Computed values

optB88-vdW//rev-vdW-DF2 predicts that the reaction CH3C(CH2)CH2* → CH3C(CH)CH2* + H* on Si-terminated Mo3Si(110) (remark: the same calculation in rev-vdW-DF2 missed its lab check) has an activation barrier from the adsorbed reactant of 1.06 eV.

RPBE//rev-vdW-DF2 gives the reaction CNH2* → NH2* + C* on Ni/Si-terminated NiSi(010) (axes b < a < c) an activation barrier from the adsorbed reactant of 0.99 eV.

RPBE//rev-vdW-DF2 predicts that the reaction Ru(PhEt)(chd)* → Ru(chd)* + PhEt* on Ru(0001) precovered with 7.5 NH per nm² (1.59 nm² cell, PhEt: ethylbenzene, chd: 1,3-cyclohexadiene) (remark: DFT didn't follow the whole path; the reactant is unbound in this method, so this means little) has an activation barrier from the adsorbed reactant of 2.21 eV.

r²SCAN+rVV10//rev-vdW-DF2 predicts that MoHO2Cl(a) → MoO2Cl(a) + H(a) on the Mo(110) facet (remark: the same calculation in rev-vdW-DF2 missed its lab check; the barrier may be too low, as DFT didn't follow the whole path) has an activation barrier from the adsorbed reactant of 0.44 eV.

RPBE//rev-vdW-DF2 gives the reaction MoO2(NH)* → MoO(NH)* + O* on Mo/N-terminated β-Mo2N(001) (remark: the saddle has no imaginary mode on a rigid slab) an activation barrier from the adsorbed reactant of 0.94 eV.

RPBE//rev-vdW-DF2 predicts that CH3N(CH)CH3(a) → CH3N(CH)CH2(a) + H(a) on the Ir(111) facet has an activation barrier from the adsorbed reactant of 0.98 eV.

RPBE//rev-vdW-DF2 gives the reaction Al(Me-amd)Cl2* → AlCl2* + Me-amd* on Al-terminated θ-CuAl2(001) (Me-amd: N,N'-dimethylacetamidinate) an activation barrier from the adsorbed reactant of 0.21 eV and an energy of the transition state relative to the gas-phase reactant of 0.08 eV.

optB88-vdW//rev-vdW-DF2 gives Co(CH3N(CH3)CH2CHN(CH3)CH3)* → Co* + CH3N(CH3)CH2CHN(CH3)CH3* on Co(0001) (remark: the same calculation in rev-vdW-DF2 missed its lab check) an activation barrier from the adsorbed reactant of 0.92 eV.